Computed values

| Crystal | Space group | System | Method | Work function [eV] |
|---|---|---|---|---|
| Sc3Mo2Si3(0001) surface | P63/mcm, no. 193 | - | DFT (r2SCAN) | 3.45 |
| Ti8Hg4CN3(10-12) surface | P-3m1, no. 164 | - | DFT (r2SCAN) | 3.69 |
| Mg3In2Ge3(201) surface | Pnma, no. 62 | - | DFT (r2SCAN) | 4.35 |
| MnFeAl(102) surface | P4/nmm, no. 129 | - | DFT (r2SCAN) | 4.29 |
| CoNi | Pmma | (011) surface | DFT (r2SCAN) | 4.77 |
| Sc2ZrCo(010) surface | Pnma, no. 62 | no spin | DFT (PBEsol) | 2.97 |
| ZrPd6Bi(112) surface | P4/mmm, no. 123 | - | DFT (r2SCAN) | 4.59 |
| MgPd2Sb | Fm-3m | (210) surface | r2SCAN+rVV10 | 4.36 |
| Th3Ga2(201) surface | P4/mbm, no. 127 | - | DFT (r2SCAN) | 3.54 |
| FeZn(001) surface | P4/nmm, no. 129 | - | DFT (r2SCAN) | 4.10 |
| Nb6RhAu(110) surface | Pm-3, no. 200 | - | DFT (PBEsol) | 4.06 |
| LaPdBi2(100) surface | P4/nmm, no. 129 | - | r2SCAN+rVV10 | 3.75 |
| Ni2GaS3(010) surface | Pnma, no. 62 | - | DFT (r2SCAN) | 5.47 |
| Hf3AlN(130) surface | Cmcm, no. 63 | - | r2SCAN+rVV10 | 4.01 |
| Hf2Te3(2-1-16) surface | R-3, no. 148 | - | DFT (r2SCAN) | 3.90 |
| ThSi2(107) surface | I41/amd, no. 141 | - | DFT (r2SCAN) | 3.72 |
| Ta4GeB | P4/mcc | (110) surface | DFT (r2SCAN) | 3.99 |
| NbWB(101) surface | Cmcm, no. 63 | - | DFT (r2SCAN) | 4.69 |
| C40 NbGe2(10-11) surface | - | - | DFT (r2SCAN) | 4.56 |
| SrPd3In2 | P6/mmm | (10-10) surface | DFT (r2SCAN) | 3.09 |
| TiFe2Co5(041) surface | Pbam, no. 55 | - | DFT (r2SCAN) | 4.70 |
| Ti4TaAl3(112) surface | I4/mcm, no. 140 | - | DFT (r2SCAN) | 3.75 |
| ThSn2 | Cmcm | (001) surface | DFT (r2SCAN) | 3.79 |
| Li2Mg2Cu | R-3m | (01-15) surface | DFT (LDA) | 3.89 |
| Ac2InTe(110) surface | Fm-3m, no. 225 | - | DFT (r2SCAN) | 3.43 |
| BaCrN2(010) surface | Cmce, no. 64 | - | DFT (r2SCAN) | 2.03 |
| Ca3AlO(110) surface | Pm-3m, no. 221 | - | DFT (r2SCAN) | 2.45 |
| Zr2Zn | I4/mmm | (211) surface | DFT (r2SCAN) | 3.72 |
| NbSi(112) surface | Cmcm, no. 63 | - | DFT (r2SCAN) | 4.14 |
| LaMg6Ga2(112) surface | P4/mmm, no. 123 | - | DFT (r2SCAN) | 3.83 |
| Zr5Sn3(0001) surface | P63/mcm, no. 193 | - | r2SCAN+rVV10 | 3.33 |
| SrTi7Ta8C16(301) surface | P-1, no. 2 | - | DFT (PBEsol) | 3.54 |